DFT results

Within r2SCAN, Sc6Cu5Ge (Immm) is found to have a reflectance (450 nm) of 36 %, a reflectance (550 nm) of 40 %, a reflectance (633 nm) of 42 % and a reflectance (650 nm) of 43 %.
Within r2SCAN, cubic Dy2Sn2O7 (#227) is found to have a mean Bader charge (Dy) of 2.24 e, a mean Bader charge (Sn) of 2.58 e and a mean Bader charge (O) of -1.38 e.
Within r2SCAN, tetragonal Hf3Zn2Al (#123) is found to have a formation energy of -0.26 eV per atom.
Within r2SCAN, cubic NiHg (#221) is found to have a colour CIELAB (L*) of 67, a colour CIELAB (a*) of 16, a colour CIELAB (b*) of -16 and a colour CIELAB (C*) of 22.
cubic NbCrMnGa (#216) was studied in r2SCAN, where its log moment slope with log volume equals 1.01 and its hydrostatic bulk modulus equals 176 GPa.
CoMnN2 (I-42d) was studied in r2SCAN, where its mean Bader charge (Co) equals 1.11 e, its mean Bader charge (Mn) equals 1.50 e and its mean Bader charge (N) equals -1.30 e.
orthorhombic VIrB3 (#63) was studied in r2SCAN, where its interband ε2 (0.5 eV) equals 36, its interband ε2 (0.75 eV) equals 43, its interband ε2 (1 eV) equals 40, its interband ε2 (1.25 eV) equals 36, its interband ε2 (1.5 eV) equals 29 and its interband ε2 (2 eV) equals 23.
Within r2SCAN+U, Na2NiGaO4 (P2/m) is found to have a hole mass (along a) of 0.99 m_e, a hole mass (along b) of 3.3 m_e and a hole mass (normal to the ab plane) of 30 m_e.
Within r2SCAN, orthorhombic LaMgSi3 (#63) is found to have a states at the Fermi level of 0.45 per eV per atom.
monoclinic C15H15IN2O4 (#9) was studied in HSE06, where its calculated band gap equals 3.32 eV.
monoclinic Cs3U2Ge2O11 (#14) was studied in r2SCAN+U, where its electrons per atom (filled shells, Ge 4s) equals 0.6, its band centre from the valence band top (filled shells, Ge 4s) equals -7.92 eV, its electrons per atom (filled shells, Ge 4p) equals 1.0, its band centre from the valence band top (filled shells, Ge 4p) equals -4.85 eV, its electrons per atom (filled shells, O 2p) equals 4.8 and its band centre from the valence band top (filled shells, O 2p) equals -3.05 eV.
V2Cr2Al (R-3m) was studied in r2SCAN (remark: With all its spins parallel, the crystal lies 56 meV per spin above this order in r2SCAN, which is far less than in the model. So its spins don't follow the model, and none of these values can be relied on), where its Neel temperature equals 1090 K, its mean field temperature equals 1720 K, its Curie Weiss temperature equals -2100 K, its magnon bandwidth equals 523 meV, its fastest magnon speed equals 120 km/s and its slowest magnon speed equals 79 km/s.
Within r2SCAN, monoclinic Rh5IrB4 (#12) is found to have a permittivity at 633 nm (ε1) of -3.8 and a permittivity at 633 nm (ε2) of 17.
orthorhombic Ca6Pd5In (#71) was studied in r2SCAN, where its field gradient Vzz (In) equals -1.40 ×10²¹ V/m², its field gradient's asymmetry (In) equals 0.69, its quadrupole coupling size (In) equals 26.0 MHz and its highest NQR line (In) equals 4.17 MHz.
rhombohedral Cs4YAc3O8 (#166) was studied in r2SCAN, where its energy above hull equals 27 meV/atom, its cohesive energy equals 5.26 eV/atom, its density equals 6.82 g/cm³ and its formation energy with spin-orbit coupling equals -2.747 eV/atom.
Within r2SCAN+U, orthorhombic Ce4AmO9 (#44) is found to have a formation energy of -3.68 eV per atom.